| Compound | System | Method | Remark | Result |
|---|---|---|---|---|
| O vacancy with added 2 F near the interface of SiO2 on Si0.75Ge0.25(001) strained to Si | a-SiO₂ side of interface 1, d = 5.6 Å | HISS | one site in one model; its depth differs with its charge; not checked against measurements | binding energy against dissociation into 2 free F atoms (positive = bound), with charge 0 conserved 11.60 eV; binding energy relative to 2 free F atoms (positive if bound), Fermi level at the VBM of Si₀.₇₅Ge₀.₂₅ 11.60 eV; energy released on binding 2 free F atoms, EF at mid-gap of Si₀.₇₅Ge₀.₂₅ 11.60 eV; energy gained on binding 2 isolated fluorine atoms, Fermi level at the CBM of Si₀.₇₅Ge₀.₂₅ 11.60 eV |
| O-vacancy–2F complex near the interface of an amorphous SiO₂ overlayer on monolayer MoS₂ | a-SiO₂ side of interface 1, d = 1.8 Å | HSE06+D3(BJ) | one site in one model; not checked against measurements | binding energy against dissociation into 2 free F atoms (positive = bound), with charge 0 conserved 11.78 eV; binding energy (positive if bound) relative to 2 free F atoms (Fermi level at mid-gap of monolayer MoS2) 11.78 eV; binding energy (positive if bound) relative to 2 free F atoms (Fermi level at the CBM of monolayer MoS2) 11.78 eV |
| O vacancy with 2 F atoms added near the interface between orthorhombic HfO₂(100) and amorphous SiO₂ | offset 0.7 Å from interface no. 1 toward the interior of the orthorhombic HfO₂ | HISS | one site in one model; a lower state of another sort isn't counted; includes a wider rearrangement of the stack; not checked against measurements | binding energy against dissociation into 2 free F atoms (positive = bound), with charge +2 conserved 6.22 eV; binding energy (positive if bound) relative to 2 free F atoms (Fermi level at the VBM of orthorhombic HfO2) 6.22 eV; binding energy (positive if bound) relative to 2 free F atoms (Fermi level at mid-gap of orthorhombic HfO2) 8.40 eV |